According to r²SCAN, YNbPt₆ in P4/mmm has an imaginary part of the interband dielectric function at 3 eV of 28 and an imaginary part of the interband dielectric function at 5 eV of 9.4.
At the r²SCAN level, LiSmGe in P6̄2m shows an imaginary part of the interband dielectric function at 0.5 eV of 14, an imaginary part of the interband dielectric function at 0.75 eV of 12, an imaginary part of the interband dielectric function at 1 eV of 11, an imaginary part of the interband dielectric function at 1.25 eV of 13, an imaginary part of the interband dielectric function at 1.5 eV of 16 and an imaginary part of the interband dielectric function at 2 eV of 22.
According to r²SCAN, SrTiPt₂Al in I4̄m2 has an imaginary part of the interband dielectric function at 0.5 eV of 61, an imaginary part of the interband dielectric function at 0.75 eV of 24, an imaginary part of the interband dielectric function at 1 eV of 26, an imaginary part of the interband dielectric function at 1.25 eV of 20, an imaginary part of the interband dielectric function at 1.5 eV of 16 and an imaginary part of the interband dielectric function at 2 eV of 17.
At the r²SCAN level, Zr₈Cu₃Zn in P4/mmm shows an imaginary part of the interband dielectric function at 0.5 eV of 58, an imaginary part of the interband dielectric function at 0.75 eV of 48, an imaginary part of the interband dielectric function at 1 eV of 40, an imaginary part of the interband dielectric function at 1.25 eV of 35, an imaginary part of the interband dielectric function at 1.5 eV of 30 and an imaginary part of the interband dielectric function at 2 eV of 21.
At the r²SCAN level, Sr₅Ag₄In in P4/mmm shows an imaginary part of the interband dielectric function at 3 eV of 6.9 and an imaginary part of the interband dielectric function at 5 eV of 4.0.
At the r²SCAN level, Ti₂Mn₂RuIrSi₂ in P4̄m2 shows an imaginary part of the interband dielectric function at 3 eV of 28 and an imaginary part of the interband dielectric function at 5 eV of 15.
According to r²SCAN, Pd₂Te in I4/mmm has an imaginary part of the interband dielectric function at 3 eV of 7.6 and an imaginary part of the interband dielectric function at 5 eV of 6.5.
At the r²SCAN level, SrCaSn in P63/mmc shows an imaginary part of the interband dielectric function at 3 eV of 8.5 and an imaginary part of the interband dielectric function at 5 eV of 7.1.
According to r²SCAN, Mg₂ZnGa in P2₁/m has an imaginary part of the interband dielectric function at 3 eV of 12 and an imaginary part of the interband dielectric function at 5 eV of 2.3.
At the r²SCAN level, Ti₅Ru₄Pd in P4/mmm shows an imaginary part of the interband dielectric function at 0.5 eV of 49, an imaginary part of the interband dielectric function at 0.75 eV of 37, an imaginary part of the interband dielectric function at 1 eV of 29, an imaginary part of the interband dielectric function at 1.25 eV of 24, an imaginary part of the interband dielectric function at 1.5 eV of 20 and an imaginary part of the interband dielectric function at 2 eV of 29.
According to r²SCAN, ScNiRhGa in F4̄3m has an imaginary part of the interband dielectric function at 0.5 eV of 35, an imaginary part of the interband dielectric function at 0.75 eV of 21, an imaginary part of the interband dielectric function at 1 eV of 23, an imaginary part of the interband dielectric function at 1.25 eV of 18, an imaginary part of the interband dielectric function at 1.5 eV of 22 and an imaginary part of the interband dielectric function at 2 eV of 12.
According to r²SCAN, CaIr₂Ga₉ in P6/mmm has an imaginary part of the interband dielectric function at 3 eV of 22 and an imaginary part of the interband dielectric function at 5 eV of 7.7.
According to r²SCAN, Pt₁₂Zn₃Ga in P4/mmm has an imaginary part of the interband dielectric function at 0.5 eV of 61, an imaginary part of the interband dielectric function at 0.75 eV of 39, an imaginary part of the interband dielectric function at 1 eV of 36, an imaginary part of the interband dielectric function at 1.25 eV of 32, an imaginary part of the interband dielectric function at 1.5 eV of 29 and an imaginary part of the interband dielectric function at 2 eV of 32.
According to r²SCAN, AlB2-type niobium diboride in P6/mmm has an imaginary part of the interband dielectric function at 3 eV of 6.5 and an imaginary part of the interband dielectric function at 5 eV of 11.
According to r²SCAN, ZrCu₂Zn in Fm3̄m has an imaginary part of the interband dielectric function at 0.5 eV of 25, an imaginary part of the interband dielectric function at 0.75 eV of 34, an imaginary part of the interband dielectric function at 1 eV of 29, an imaginary part of the interband dielectric function at 1.25 eV of 24, an imaginary part of the interband dielectric function at 1.5 eV of 20 and an imaginary part of the interband dielectric function at 2 eV of 12.
According to r²SCAN, CaRhIr₂B₂ in Cmmm has an imaginary part of the interband dielectric function at 3 eV of 13 and an imaginary part of the interband dielectric function at 5 eV of 8.5.